DFT results

At the PET-OMAD-S (machine-learned potential) level, a neutral Y vacancy (site 1 of 2) in CaLaY2Ru (P4/mmm) (30-atom cell, from the pure elements) shows a defect formation energy of 1.56 eV. According to r2SCAN, a tungsten substitutional on iron in full-Heusler Co2FeSi (site fraction 1/8) (remark: doubtful) has a spin polarization P close to the Fermi level of -5.59 %. At the AM05 level, a neutral Al interstitial in MoAl12 (Im-3) (52-atom cell) (remark: doubtful) shows an electronic DOS in a window of about ±0.4 eV centered on the Fermi energy of 0.324 states/eV per atom. At the LDA level, a vanadium substitutional on tantalum in TaCoSi (F-43m, cubic) (site fraction 1/8) (remark: doubtful: it includes the strain energy of another functional's geometry) shows a ΔE_sub of 0.44 eV. At the MS-B86bl level, a cesium substitutional on radium in rocksalt RaO (site fraction 1/16) shows a theoretical maximum bandgap in the neighbourhood of the Fermi energy of 2.222 eV and a theoretical occupied-unoccupied gap of 0.000 eV. According to PBEsol, CsK2HSe2O8 (Cm, monoclinic) has a conduction-band effective mass of 0.60 m₀. According to HSE06, the (010) surface of KTlO (C2/m) (7.2 Å film) has a theoretical band-gap energy of 2.05 eV. At the LDA level, VCr3(0 0 1) (Cmcm, orthorhombic) (slab thickness = 4.0 Å) (remark: doubtful: it includes the strain energy of another functional's geometry) shows a surface energy of 3.43 J/m².